Computed values

[DD-r2SCAN] monoclinic HfO2, Ru_i defect, spin magnetic moments of 0 and 1 μB in charge states 0 and -1, respectively, metastable in charge state 0 (remark: a lower electronic state was found; one charge is never the lowest (negative U); such barriers missed their lab check, and real ones can be far lower): Marcus activation energy for electron capture by the defect in charge state 0 = 0.00 eV
[DD-r2SCAN] c-Si, Au_Si–Sb_Si center, μ_tot(q = +1) = 1 μB, μ_tot(q = 0) = 2 μB (remark: the spin is unsure; such barriers missed their lab check, and real ones can be far lower): Marcus activation energy for electron capture by the defect in charge state +1 = 1.45 eV, Marcus barrier height for hole trapping at the defect with charge 0 = 0.06 eV